Calculated properties

Within r2SCAN shifted to the HSE06 gap, C2CsO2 in C2/m, monoclinic is found to have a long-wavelength limit of the optical refractive index n∞ of 1.71, an optical dielectric constant of 2.94, an optical constant n at 589 nm of 1.76, a zero-frequency electronic birefringence Δn(0) of 0.345, a birefringence at 589 nm of 0.398 and an Abbe number of 20.
CaSe3Si in P21/c, monoclinic was studied in r2SCAN+rVV10 shifted to the HSE06 gap, where its long-wavelength limit of the optical refractive index n∞ equals 2.31, its optical dielectric constant equals 5.34, its optical constant n at 589 nm equals 2.45, its zero-frequency electronic birefringence Δn(0) equals 0.062, its birefringence at 589 nm equals 0.095 and its Abbe number equals 12.
Within r2SCAN+rVV10 shifted to the HSE06 gap, C8H11Cl3CuN4O3 in P-1, triclinic is found to have a long-wavelength limit of the optical refractive index n∞ of 1.75, an optical dielectric constant of 3.06, an optical constant n at 589 nm of 1.79, a zero-frequency electronic birefringence Δn(0) of 0.197, a birefringence at 589 nm of 0.205 and an Abbe number of 24.
B2FeO4 in P-1, triclinic was studied in r2SCAN+U shifted to the HSE06 gap, where its long-wavelength limit of the optical refractive index n∞ equals 1.80, its optical dielectric constant equals 3.25, its optical constant n at 589 nm equals 1.82, its zero-frequency electronic birefringence Δn(0) equals 0.013, its birefringence at 589 nm equals 0.014 and its Abbe number equals 53.
NbO8Sr6 in Fm-3m, cubic was studied in r2SCAN shifted to the HSE06 gap, where its long-wavelength limit of the optical refractive index n∞ equals 1.96, its optical dielectric constant equals 3.83, its optical constant n at 589 nm equals 1.96, its threshold energy for direct absorption of 1 per micrometer equals 1.49 eV, its calculated offset of the absorption onset above the band gap equals 0.16 eV and its threshold energy for direct absorption of 10 per micrometer equals 2.03 eV.
Within r2SCAN shifted to the HSE06 gap + SOC, GaHgInTe4 in I-4, tetragonal is found to have a long-wavelength limit of the optical refractive index n∞ of 3.14, an optical dielectric constant of 9.84, an optical constant n at 589 nm of 3.92, a zero-frequency electronic birefringence Δn(0) of 0.077, a birefringence at 589 nm of 0.052 and a threshold energy for direct absorption of 1 per micrometer of 1.29 eV.
RbPaF6 in Cmme was studied in r2SCAN+rVV10 shifted to the HSE06 gap, where its long-wavelength limit of the optical refractive index n∞ equals 1.50, its optical dielectric constant equals 2.26, its optical constant n at 589 nm equals 1.52, its zero-frequency electronic birefringence Δn(0) equals 0.056, its birefringence at 589 nm equals 0.058 and its Abbe number equals 60.
Within r2SCAN+rVV10 shifted to the HSE06 gap, Br3CdH4N in Pnma, orthorhombic is found to have a long-wavelength limit of the optical refractive index n∞ of 1.88, an optical dielectric constant of 3.55, an optical constant n at 589 nm of 1.93, a zero-frequency electronic birefringence Δn(0) of 0.034, a birefringence at 589 nm of 0.038 and an Abbe number of 27.